With OFR2, we obtain for Hf$_{2}$Sn (I4/mcm) (remark: doubtful) a near-Fermi-level density of states (DOS, window half-width ≈ 0.2 eV) of 0.343 states/eV per atom.
With r²SCAN, we obtain for Y$_{3}$PBi$_{2}$ (P-3m1) a near-Fermi-level density of states (DOS, window half-width ≈ 0.2 eV) of 0.162 states/eV per atom.